Simulation summary

r2SCAN+rVV10 predicts that tetragonal SiAs₂Se₄ in P4₂/m, #84 has a net moment of 0.0 μB per atom.

r2SCANh predicts that triclinic La₁₆CuIr₇O₄₈ in P1̄, #2 has a volume of 15 Å³ per atom.

DFT (r2SCAN) gives a rhombohedral Mg₂ScTaO₆(112̄0) slab in R3, #146 (against: GaAs) a semilocal ionisation energy of 7.40 eV and a semilocal electron affinity of 2.47 eV.

DFT-PBEsol gives K3Fe2Co10As36 in P-3 an energy of formation of -0.4 eV per atom.

r2SCAN+rVV10 gives LaDyO3 in Pnma (remark: 4f moments left out) a net moment of 0.0 μB per atom.

the study of doping limits (r2SCAN, against HSE06's band edges) gives pyrite-type magnesium ditelluride a p-type doping limit above the valence-band top of 0.00 eV and a n-type doping limit below the conduction-band bottom of 0.51 eV.

hybrid DFT (HSE06) predicts that rhombohedral YInTe₂ in R3̄m, #166 (carriers: both) has a least vertical distance from the holes' band to the next, near its edge, in HSE06 of 1.40 eV.

r2SCAN+rVV10 predicts that Ba10Au3I17 in P21/m has a net moment of 0.0 μB per atom.

r2SCAN+U gives Sr6MgCo2WO14 in P4/n (remark: the crystal is unstable) an energy to give off O2 of -3.66 eV per molecule.

DFT (r2SCAN) predicts that monoclinic MnFeOsIr in P2₁/m, #11 has a bulk modulus of 223 GPa.

DFT (r2SCAN) gives monoclinic Sc₈Ti₇N₁₄ in C2/m, #12 an energy of formation of -2.0 eV per atom.

r2SCAN+rVV10 predicts that rhombohedral NiNb₃F₁₈ in R3̄, #148 has a bulk modulus of 23 GPa.